Calculated properties

Compound & Space group & Functional & Remark & ΔE_mix vs. I-4 YGe2TaO8 and I-4 YSi2TaO8 [meV per atom] \\
\hline
tetragonal YSiGeTaO8 & I-4 & r2SCAN & doubtful: it includes the strain energy of another functional's geometry & -3.152 \\